Sn2H3CPO3Cl2 (P-1) by r2SCAN+rVV10 -> mean electron mass 1.20 m_e